Calculated properties

At the PET-OMat-S+D3(BJ) (machine-learned potential) level, LiGaSe2 in I-42d shows a formation energy from the elements of -0.9 eV per atom. According to HSE06, hexagonal Ti<sub>3</sub>Sn has a calculated energy band gap of 0.0 eV. At the PBEsol level, intermetallic Mg<sub>2</sub>NiZn in No. 225 shows a V/N of 15 Å³ per atom. According to PBEsol, titanium indium phosphide (Ti<sub>2</sub>InP) in No. 194 has a V/N of 18 Å³ per atom. At the r²SCAN level, intermetallic YTi<sub>5</sub>Al<sub>4</sub> in No. 123 shows a formation energy from the elements of -0.3 eV per atom. According to r²SCAN, wurtzite GaN in No. 186 (+3% (10-10) biaxial strain, out-of-plane dimension fixed) has a strain energy of 28.51 meV atom⁻¹ and an average of the two in-plane principal stresses (tension taken as positive) of 12.56 GPa. At the r²SCAN level, GeSi<sub>5</sub> in No. 119 (ε_[001] = -0.8%, uniaxial) shows a ⟨ε<sub>⊥</sub>⟩ of 0.214 %. At the PBEsol level, AlBN2 in P-4m2 shows a calculated minimum direct band gap of 2.985 eV.